Calculated properties

Crystal	Symmetry	Case	Theory	VBM depth below vacuum [eV]
(010)-oriented monoclinic ordered Mg0.2Cd0.6Hg0.2Te surface	Cm, #8	slab thickness = 4.6 Å	DFT-HSE06	5.89
(010)-oriented orthorhombic AlIn2P3 surface	Cmc21, #36	slab thickness = 10.5 Å	DFT-r2SCAN	5.29